formula; space group; case; method; remark; substitution energy [eV]
Al5Ga3As4Sb4; R3m, no. 160; bismuth on the antimony site (site 4 of 4), 1 in 12; SevenNet-0 (machine-learned potential); -; 0.66
Cr2Mo; Fd-3m, no. 227; vanadium on the chromium site, 1 in 16; r²SCAN; -; -0.43
AgYSSe; P2_1, no. 4; arsenic on the selenium site, 1 in 8; PBEsol; -; 2.12
stannite AZTS; -; platinum on the silver site, 1 in 8; LDA; doubtful: it includes the strain energy of another functional's geometry; 0.94